Calculated properties

Crystal, System, Theory, Remark, Energy of the transition state relative to the gas-phase reactant [eV]
dissociation of adsorbed NH3 into NH2* and H* on Ru(10-15) bearing 2.2 trimethylenemethane per nm², "1.35 nm² cell, tmm: trimethylenemethane", RPBE//rev-vdW-DF2, "the layer has a lower arrangement that the search missed; counts from the reactant's rearranged layer; the top may be too high, as its layer is in a higher form than the reactant's; the search may have missed a lower arrangement of the layer; any barrier to entering the layer is left out", 0.14
dissociation of adsorbed HI into adsorbed H and I on Rh(111) with 9.9 preadsorbed CO per nm², 1.01 nm² cell, RPBE//rev-vdW-DF2, any barrier to entering the layer is left out, 1.24